{"compound": "α-cristobalite SiO2(101) with 4.9 single silanols per nm²", "system": "C atom (in a molecule with no bond to the surface; bonded to O and 2 C) of intact adsorbed acetone, coverage 0.61 per nm²", "method": "r2SCAN on r2SCAN+rVV10 geometries", "ground-state partial charge on C from Bader analysis [e]": 0.94}